{"compound": "baddeleyite (zirconium oxide)", "system": "Nb-Ge pair (NbZr–GeZr), charge -1, atom: Nb with 7 O at 1.92 to 2.30 Å, part of the defect", "method": "r2SCAN ΔSCF", "remark": "such values missed their lab check, which had only other elements", "Nb 3d initial-state CLS vs. Nb_Zr (q = +1) [eV]": -0.54}